Computed values

compound; symmetry; method; average interlayer distance d [Å]
Ti2STe3; Pm; r²SCAN+D3(BJ); 6.549
monoclinic SnGeS2Se2; Cm; HSE06+D3; 6.169
monoclinic Sn2SSe3; Cm; HSE06+D3; 6.291
monoclinic ZrWMoS6; Cm; HSE06+D3; 6.216
monoclinic ZrSnS2Se2; Cm; r²SCAN+D3(BJ); 6.089
WMo2ReS8; Cm; r²SCAN+D3(BJ); 6.099
monoclinic RhGaSe3; P21/m; HSE06+D3; 9.750
Hf2ZrTiS8; Pm; HSE06+D3; 5.977
Ta2NbMo2S10; Cm; r²SCAN+D3(BJ); 6.057
ZrTi2SnSe8; P2/m; r²SCAN+D3(BJ); 6.060
monoclinic In4Se3S; Pm; HSE06+D3; 8.501
monoclinic Nb2WS4Se2; Cm; r²SCAN+D3(BJ); 6.188
monoclinic V2Se3; C2/m; r²SCAN+D3(BJ); 6.499
monoclinic AsP; P21/m; r²SCAN+D3(BJ); 4.506
monoclinic SnGeIn4Te8; C2/m; r²SCAN+rVV10; 13.63
BiBr3; P21/c; r²SCAN+D3(BJ); 6.434
monoclinic Sb6S4Te5; Cm; r²SCAN+D3(BJ); 10.00
monoclinic SnGeSe3; P21/c; r²SCAN+rVV10; 7.234
Zr2Sn3Se10; C2/m; HSE06+D3; 6.353
MoVS3Se; Pm; r²SCAN+D3(BJ); 6.131
monoclinic HfVSnS6; Cm; r²SCAN+D3(BJ); 5.806
monoclinic TiAsS4; P2/m; r²SCAN+D3(BJ); 5.736
monoclinic NaOsOCl4; C2/m; rev-vdW-DF2; 5.782
In2Ga2Se5Te; Cm; r²SCAN+D3(BJ); 9.811
monoclinic ZrSnS4; C2/m; r²SCAN+D3(BJ); 5.913
monoclinic VPt3S3Se5; Cm; r²SCAN+D3(BJ); 5.450
monoclinic HfNbS2Te2; P2/m; r²SCAN+D3(BJ); 6.522
monoclinic Hf2NbSnS8; P2/m; r²SCAN+D3(BJ); 5.872
monoclinic Ta2W3S10; Cm; r²SCAN+D3(BJ); 6.071
monoclinic PdCuBr6; C2/m; r²SCAN+D3(BJ); 5.391
monoclinic molybdenum dichloride dioxide; Cc; r²SCAN+rVV10; 6.887
monoclinic Ca2HgBr6; C2/m; r²SCAN+D3(BJ); 6.318